First-principles data

At the r2SCAN (on a learned potential's structure, mesh ang: 32) level, a (10-14) grain boundary in Ru, second form, with O in hole 2 and C in hole 3 and C for its tight atom shows a segregation energy per defect of -1.24 eV and a boundary energy of -0.199 J/m².
According to PET-MAD (a learned potential), a (20-21) grain boundary in Ru with S in hole 1 and S for its tight atom has a segregation energy per defect of -1.05 eV, a boundary energy of -0.578 J/m² and an excess volume of 0.937 Å.
According to PET-MAD (a learned potential), the second configuration of the Cu Σ5(210) GB with interstitial S at site 2 has a segregation energy per defect of -0.662 eV, a boundary energy of 0.687 J/m² and an excess volume of 0.777 Å.
According to PET-MAD (a learned potential, grain ang: 20, relaxed ang: 14), a Σ11(113) copper grain boundary containing an interstitial oxygen impurity at site 1 has a segregation energy per defect of -0.486 eV, a boundary energy of -0.389 J/m² and an excess volume of 0.657 Å.
According to PET-MAD (a learned potential), the Σ27(115) boundary of Ir co-doped with S (interstitial site 1) and H (interstitial site 3) has a segregation energy per defect of -1.46 eV, a boundary energy of 0.269 J/m² and an excess volume of 0.714 Å.
According to DFT (r2SCAN), a Σ11(332) grain boundary in Cu with P in hole 1 has a segregation energy per defect of -0.105 eV, a boundary energy of 0.732 J/m², an excess volume of 0.602 Å and a specific resistance of 0.3859 fΩ m².
At the DFT (r2SCAN) level, a Σ19(116) grain boundary in Ir, second form, with its tight atom taken out shows a segregation energy per defect of -1.15 eV, a boundary energy of 1.99 J/m², an excess volume of 0.358 Å and a specific resistance of 0.4728 fΩ m².
At the PET-MAD (a learned potential) level, a Σ17(223) Cu grain boundary co-doped with C (interstitial, site 1) and S (substitutional, tight site) shows a segregation energy per defect of 0.195 eV, a boundary energy of 0.95 J/m² and an excess volume of 1.06 Å.
At the PET-MAD (a learned potential) level, a Σ27(115) grain boundary in Cu with a vacancy at the tight site in a 2-fold supercell shows a segregation energy per defect of -0.458 eV, a boundary energy of 1.13 J/m² and an excess volume of 0.311 Å.
According to r2SCAN (on a learned potential's structure, coarse mesh), the Rh Σ5(210) GB with P and Si interstitials at sites 1 and 2, respectively has a segregation energy per defect of -1.23 eV and a boundary energy of -0.966 J/m².
At the PET-MAD (a learned potential) level, a Σ9(114) grain boundary in Cu with Si at interstitial sites 1 and 2 shows a segregation energy per defect of 0.148 eV, a boundary energy of 0.861 J/m² and an excess volume of 1.02 Å.
At the PET-MAD (a learned potential) level, the P-doped W Σ5(310) GB (interstitial site 1) shows a segregation energy per defect of -3.14 eV and an excess volume of 0.751 Å.
At the PET-MAD (a learned potential) level, a Σ9(114) grain boundary in Mo with S in hole 1 and S in hole 2 and C for its tight atom shows a segregation energy per defect of -1.66 eV and an excess volume of 2.31 Å.
At the PET-MAD (a learned potential) level, the O-doped Ru (10-12) GB (2× cell, interstitial positions 1 and 2 occupied) shows a segregation energy per defect of -0.768 eV, a boundary energy of 0.0220 J/m² and an excess volume of 0.535 Å.
At the r2SCAN (on a learned potential's structure, coarse mesh) level, the C-doped W Σ5(310) GB (interstitial site 1) shows a segregation energy per defect of -2.77 eV and a boundary energy of -0.376 J/m².
According to PET-MAD (a learned potential), the second variant of the (10-13) grain boundary in ruthenium with both its loosely packed atom and its tightly packed atom missing has a segregation energy per defect of -0.313 eV, a boundary energy of 3.71 J/m² and an excess volume of 0.997 Å.
At the PET-MAD (a learned potential) level, a Σ7(123) grain boundary in W with substitutional O at the tight site shows a segregation energy per defect of -3.76 eV and an excess volume of 0.645 Å.
At the PET-MAD (a learned potential) level, a Σ19(116) grain boundary in Mo, second form, with C in hole 1 shows a segregation energy per defect of -1.38 eV, a boundary energy of 1.35 J/m² and an excess volume of 0.277 Å.
According to PET-MAD (a learned potential), a Σ3(112) grain boundary in Mo with O in hole 1 and its tight atom taken out, in a 2-fold cell has a segregation energy per defect of -0.897 eV, a boundary energy of 1.15 J/m² and an excess volume of 0.743 Å.
According to r2SCAN (relaxing), a Σ11(113) rhodium grain boundary containing an interstitial carbon impurity at site 1 has a segregation energy per defect of -0.0424 eV, a boundary energy of 0.431 J/m², an excess volume of 0.518 Å and a specific resistance of 0.4291 fΩ m².
According to PET-MAD (a learned potential), a Ru (20-21) grain boundary with F at interstitial site 1, C at interstitial site 3 and substitutional F at the loose site has a segregation energy per defect of -1.79 eV and an excess volume of 1.31 Å.
According to PET-OMATPES (a learned potential), a Σ5(310) grain boundary in Co with B in hole 1 and H in hole 3 and Si for its tight atom has a segregation energy per defect of -1.05 eV, a boundary energy of -1.13 J/m² and an excess volume of 0.793 Å.
According to PET-MAD (a learned potential), a (10-12) ruthenium grain boundary doped with C interstitially in void 1 and substitutionally on the tightly packed Ru site has a segregation energy per defect of -0.68 eV, a boundary energy of -0.529 J/m² and an excess volume of 0.624 Å.
At the PET-MAD (a learned potential) level, a Σ3(112) boundary in rhodium with one atom removed from the tightest site per 4-fold cell shows a segregation energy per defect of -0.0598 eV, a boundary energy of 1.28 J/m² and an excess volume of 0.332 Å.